Calculated properties

We ran r2SCAN on Cu3AsTe3Se (R3m) and found that its compression modulus is 59 GPa. When ordered PtAs0.5P1.5 (R-3) is calculated with r2SCAN+rVV10, the compression modulus is 186 GPa. We ran r2SCAN on K7SrAl8O15N (P-1) and found that its compression modulus is 77 GPa. We ran r2SCAN+rVV10 on Li2Sr2Sn2Te5 (P-3m1) and found that its compression modulus is 38 GPa.